First-principles data

Formula, Symmetry, Method, Volume [Å³ per atom]
GaAlN₂, "P3m1, No. 156", revTPSS, 11